DFT results

| crystal | symmetry | case | functional | integrated spin density summed over all C sites [electrons] | integrated spin density summed over all Cu sites [electrons] | integrated spin density summed over all Si sites [electrons] |
|---|---|---|---|---|---|---|
| 4H-SiC | P6_3mc, hexagonal | Cu_{Si} center, 4H polytype, Si(h) site, q = 0, S = 3/2, ~C_3v | DD-PBE0 on HSE06 geometries | 2.12 | 0.68 | 0.20 |